DFT results

PBE0-D3(BJ)//ωB97X-D3(BJ) predicts that the gas-phase dissociative ionization e⁻ + Htfac → CF3C(OH)CHCO + CH3⁺ + 2 e⁻ (parent molecule: trifluoroacetylacetone (enol)) has a thermodynamic threshold (T = 0 K) of 13.81 eV.

optB88-vdW//rev-vdW-DF2 predicts that the reaction Rh(C2H5)(PF3)2* → Rh(PF3)2* + C2H5* on Rh(111) (remark: the same calculation in rev-vdW-DF2 missed its lab check) has a forward barrier Ea,fwd, referenced to the adsorbed reactant of 0.50 eV.

r2SCAN+rVV10 predicts that the reaction O-H* + Ru(C6H6)(chd) → O-Ru(C6H6)(chd·H)* (Ru(C6H6)(chd) = (benzene)(1,3-cyclohexadiene)ruthenium) on Cu2O(100) with 5.6 bridging OH per nm² (a model of copper's native oxide) (1.43 nm² cell) has a Bader atomic charge of the O atom taking part in the reaction, at the transition state of -1.10 e, a Bader atomic charge of the H atom taking part in the reaction, at the transition state of 0.11 e, a Bader atomic charge of the Ru atom taking part in the reaction, at the transition state of 0.81 e and a Bader atomic charge of the C atom taking part in the reaction, at the transition state of -0.05 e.

r2SCAN+rVV10 gives a single Pt adatom on monolayer WSe2 a closest Se separation at the energetically most favourable adsorption site of 2.39 Å, an adsorption height at the most stable site, measured from the clean surface's topmost atom of 1.21 Å, a Bader charge q in the most favorable site of -0.17 e and an adatom local spin magnetic moment, magnitude, by Hirshfeld analysis at the energetically most favorable site of 0.00 Bohr magnetons.

PBE0-D3(BJ)//ωB97X-D3(BJ) predicts that the gas-phase dissociative electron attachment e⁻ + SiH(NMe2)2 → SiH(NMe2)⁻ + NMe2 (remark: not checked against measurements) has a thermodynamic threshold (T = 0 K) of 2.06 eV.

ωB97M-V/SMD//B3LYP-D4 gives Ge–Si bond cleavage in Ge(SiH₃)₂F-SiH₃ (a cluster model of SiGe) by OH⁻ in aqueous solution (3 extra explicit H2O, [etchant] = 1 M, associative pathway) (remark: this method missed its lab check) a free energy of the pre-reaction complex with respect to the isolated reactants at 25 °C of 16.7 kJ mol⁻¹, a Gibbs free energy of the first transition state (Ge-O bond formation and 2 H transfers) relative to the separated reactants at 25 °C of 29.4 kJ mol⁻¹, a ΔG(INT1, adduct) at 25 °C relative to separated reactants of -17.7 kJ mol⁻¹, a Gibbs energy at 25 °C of the second transition state, where the germanium–silicon bond breaks, referenced to infinitely separated reactants of 108.0 kJ mol⁻¹, a ΔG(IM2) relative to isolated reactants (bond cleaved, new group on central atom, T = 25 °C) of 79.1 kJ mol⁻¹ and a Gibbs energy ΔG of transition state 3 (hydrogen transfer step) with respect to infinitely separated reactants at 25 °C of 88.0 kJ mol⁻¹.

transition-state theory on ωB97M-V//r2SCAN+rVV10 predicts that the reaction O-H* + Ru(EtCp)(NC4H4) → O-Ru(NC4H4)* + EtCpH (Ru(EtCp)(NC4H4) = (ethylcyclopentadienyl)(pyrrolyl)ruthenium) on a-SiO₂ slab with 4.1 surface OH per nm² (10 Pa gas pressure, 1.45 nm² cell) (remark: r2SCAN+rVV10 missed its lab check on sticking probabilities; a lower path may exist; one patch of a glass that a learned potential made; the adsorbed and transition states count from slightly different forms of the surface; the reference surface relaxed to a lower form; the slab has a lower form; with estimated vibrations) has a log10[k(250 °C)/s⁻¹] for the adsorbed precursor state reacting of -7.2.

r2SCAN+rVV10 predicts that zinc blende Al0.75Sc0.25N with Ca on 6.25% of the cation sites and compensating vacancies on 2.08% of the N sites (stress-free, one quasi-random Al33Sc12Ca3N47 cell) has an effective coordination number of Al of 4.0, a mean bond length of aluminum atoms of 1.911 Å, an effective coordination number of Sc of 3.9, a mean bond length of scandium atoms of 2.067 Å, an effective coordination number of Ca of 3.3 and a mean bond length of calcium atoms of 2.252 Å.